| Crystal | System | Functional | Remark | Smallest unit cell dimension [Å] | Second-largest lattice parameter [Å] | Largest lattice constant [Å] | V/f.u. [Å³] | Maximum ionic displacement relative to the ideal sites [Å] |
|---|---|---|---|---|---|---|---|---|
| anatase-phase TiO2 in which 1 Pb and 2 Ta replace Ti atoms in a cell of 16 formula units | lowest arrangement found, stress-free, space group P1 | r²SCAN+rVV10 | not checked against measurements | 3.791 | 3.800 | 10.131 | 36.49 | 0.79 |
| anatase-phase TiO2 in which 1 Lu and 1 Ta replace Ti atoms in a cell of 16 formula units | lowest arrangement found, stress-free, space group Pm | r²SCAN+rVV10 | not checked against measurements | 3.797 | 3.807 | 9.671 | 34.94 | 0.22 |